Simulation summary

With HSE, we obtain for a (110)-oriented surface of tetragonal ZnNi₂V (P4/mmm) (9.0 Å film) (remark: doubtful: it includes the strain energy of another functional's geometry) a surface energy of 2.2 J/m². With LDA, we obtain for a neutral Cu-on-Zr antisite in Zr2Cu2GeSiSb2 (P-4m2) (32-atom cell) a D(E) averaged from about 0.4 eV below to about 0.4 eV above EF of 0.319 states/eV per atom. With GGA-PBEsol, we obtain for a Br dopant on a Se site in monoclinic Cd₆S₅Se (P2/m) (1 in 4) a D(E) averaged from about 0.4 eV below to about 0.4 eV above EF of 0.057 states/eV per atom. Calculations on the (010) surface of W2Si (Fddd) (6.3 Å film) with HSE (remark: doubtful: it includes the strain energy of another functional's geometry) yield a surface energy of 2.9 J/m². Calculations on In4Al4Se7S (Pm) with LAK (remark: doubtful: it includes the strain energy of another functional's geometry) yield a formation energy referenced to the Pnma phases of InAlS₂ and InAlSe₂ of -0.138 meV per atom. With SOGGA, we obtain for cubic InNi₄Zr (F4̄3m) a D(E) averaged from about 0.4 eV below to about 0.4 eV above EF of 0.829 states/eV per atom. Calculations on a (100)-oriented surface of triclinic NaIBr₃ (P1̄) (11.1 Å film) with HSE yield an EA of 4.6 eV. Calculations on a (101̄0)-oriented surface of rhombohedral SnZnRh₄Sc₂ (R3̄m) (6.4 Å film) with vdW-DF yield an E_vac − EF of 3.6 eV. Calculations on monoclinic WHf₃C₄ (C2/m) with r2SCAN-L (remark: doubtful: it includes the strain energy of another functional's geometry) yield a formation enthalpy of -0.8 eV per atom. Calculations on a (112̄0) surface slab of GaAuZr (about 9 Å thick) with HSE yield a calculated Eg of 0.0 eV. With GGA-PBEsol, we obtain for the (101) surface of SrCu4Sn2 (I4/mcm) (14.0 Å film) a D(E) averaged from about 0.2 eV below to about 0.2 eV above EF of 0.356 states/eV per atom. Calculations on a nanosheet of hexagonal PbAt₂ (P6₃mc) (4 layers) with rVV10 yield a hole effective mass (harmonic mean over directions) of 2.446 m₀. Calculations on a nanosheet of monoclinic VMoSeTe₃ (C2/m) (4 layers) with HSE yield a calculated Eg of 0.0 eV. Calculations on a (010)-oriented surface of orthorhombic SnZn₅Sc₆ (Cmmm) (21.3 Å film) with GGA-PBEsol yield a D(E) averaged from about 0.2 eV below to about 0.2 eV above EF of 0.999 states/eV per atom. With HSE, we obtain for a neutral Pt-on-Ge antisite (4-fold site) in Ca2Cu4PtGe3 (P-4m2) (30-atom cell, from the pure elements) (remark: doubtful: it includes the strain energy of another functional's geometry) a ΔEf of -0.4 eV. Calculations on the (110) surface of La5InSe4 (I4/m) (13.7 Å film) with GGA-PBEsol yield a calculated Eg of 0.0 eV. Calculations on a (110)-oriented surface of cubic NiIrScY (F4̄3m) (4.6 Å film) with HSE yield a calculated Eg of 0.0 eV. With HSE, we obtain for a (010)-oriented surface of triclinic Nb₃Ta₁₀ (P1̄) (5.4 Å film) an E_vac − EF of 3.8 eV. Calculations on a Cd dopant on an Ag site in hexagonal Sn₃AgZr₅ (P6₃/mcm) (1 in 4) with r2SCAN+SOC yield a D(E) averaged from about 0.4 eV below to about 0.4 eV above EF of 0.696 states/eV per atom. With r²SCAN, we obtain for a (0001) surface slab of calcium (about 13 Å thick, with Cd for the outermost Ca) a D(E) averaged from about 0.2 eV below to about 0.2 eV above EF of 0.886 states/eV per atom. With r²SCAN, we obtain for the (10-10) surface of YAu2In (P63/mmc) (12.2 Å film) a calculated Eg of 0.0 eV. Calculations on a (100) film of CoSn2 (about 13 Å thick, with Ge for the outermost Sn) with GGA-PBEsol yield an E_vac − EF of 4.6 eV. With MS-PBEl, we obtain for a Ba dopant on a Sr site in trigonal CaSr₂O₃ (P3̄m1) (1 in 8) (remark: doubtful: it includes the strain energy of another functional's geometry) a substitutional energy of 0.6 eV. With r2SCAN+SOC, we obtain for Sc4Rh2PtGa (R-3m) a D(E) averaged from about 0.4 eV below to about 0.4 eV above EF of 0.498 states/eV per atom. With r2SCAN+D3(BJ)-ATM, we obtain for monoclinic AlAgSr₂ (P2₁/m) a formation enthalpy of -0.2 eV per atom. With GGA-PBEsol, we obtain for a (001)-oriented surface of monoclinic americium(II) iodide (P2₁/c) (7.6 Å film) a largest single-site spin moment (m_max) of 6.601 μ_B. With r2SCAN+D3(BJ)+SOC, we obtain for a Bi dopant on a Ge site in orthorhombic Ag₂GeS₃ (Cmc2₁) (1 in 6) (remark: doubtful: it includes the strain energy of another functional's geometry) a substitutional energy of 1.4 eV. Calculations on a Ni dopant on a Pd site in tetragonal CuPdHf (P4/nmm) (1 in 8) with HSE yield a D(E) averaged from about 0.4 eV below to about 0.4 eV above EF of 0.264 states/eV per atom. Calculations on an Al dopant on a Si site (site 2 of 4) in tetragonal W₄TaGe₂Si₈ (I4/mmm) (6.25% Al) with r²SCAN yield a lattice constant a of 3.240 Å, a c of 39.99 Å, an average bond length at the dopant site (10 nearest neighbors) of 2.645 Å and a lattice volume change on a per-atom basis of 0.510 %. Calculations on a Si dopant on an In site (next to 3 S and 3 Se) in monoclinic In₄Se₃S₂ (C2/m) (1 in 12) with r2SCAN+SOC yield a D(E) averaged from about 0.4 eV below to about 0.4 eV above EF of 0.222 states/eV per atom. Calculations on Sn4S3Se3Te2 (Pm) with TM yield a D(E) averaged from about 0.4 eV below to about 0.4 eV above EF of 0.199 states/eV per atom. Calculations on a Cu dopant on a Pt site in tetragonal GaNiPt₂ (P4/mmm) (1 in 16) with GGA-PBEsol yield a substitutional energy of 0.4 eV.